When iron oxyhydroxide (FeO(OH)) in I2_12_12_1, No. 24 is calculated with r²SCAN+U, the maximum local magnetic moment is 3.63 Bohr magnetons, the volume magnetization μ0M is 0.00 T and the energy gain of the FM state over the most stable alternative spin configuration is -319 meV per magnetic atom. When FeO(OH) (α (goethite), Pnma) is measured, the ordered moment is 4 μB (for Fe). When FeO(OH) (goethite, Pnma) is measured, the saturation magnetisation is 0.0025 T (weak parasitic ferromagnetism, approximate).